Calculated properties

| formula | symmetry | case | method | remark | substitution energy [eV] |
|---|---|---|---|---|---|
| Cu2Ti3O8 | No. 12 | Sb_Ti (site 1 of 2), substitution level 1/6 | HSE06 | not the ground state; doubtful: it includes the strain energy of another functional's geometry | 6.4 |
| NiCu2Al | No. 123 | Hg_Al, substitution level 1/8 | PET-OMat-S (machine-learned potential) | - | 1.8 |
| Mg3Cd3S4Te2 | Cm | Zn substituting for Mg (site 1 of 3), 1 in 9 | r²SCAN | - | 1.5 |
| YScPt4Al2 | No. 187 | Ni_Al, substitution level 1/8 | HSE06 | doubtful | 2.2 |